First-principles data

Crystal & Space group & System & Functional & Remark & Result \\
\hline
SiO₂/4H-SiC (polar faces, model 2) & - & C dangling bond (backed by three Si, a C adatom over a second-layer C) (charge +1; at the interface at the Si face (0001) of 4H-SiC; nearest its centre are C at 0.0 Å, C at 1.7 Å and Si at 1.9 Å) in a stack & PBEsol on HSE06 geometries & atoms' shifts narrowly missed their lab check; one small model of the interface & initial-state O 1s XPS shift produced by the defect at a single atomic site 3.6 Å from its center 0.44 eV; mean defect-induced chemical shift of the silicon 2p binding energy (initial state, 2 atoms at 3.6 Å from the defect centre) 0.54 eV \\
titanium silicide (TiSi₂) & Fddd & migration of the C interstitial, with a the shortest axis and c the longest & PBEsol on rescaled r²SCAN geometries & not checked against measurements & diffusion barrier along [100] without ZPE correction 1.05 eV; energy barrier for [100] diffusion with zero-point vibrational energy from r2SCAN 1.03 eV \\